First-principles data

Calculations on the surface reaction HCHO* → CH2* + O* on the (111) face of iridium at an initial methylcyclopentadienyl (MeCp) coverage of 1.9 nm⁻² (in-plane cell area 1.61 nm²) with harmonic transition-state theory on rev-vdW-DF2 (remark: this method missed its lab check on clean surfaces' barriers; any barrier to entering the layer is left out) yield a log10 of the reactive uptake coefficient at 300 °C, excluding site blocking by the layer of -4.4.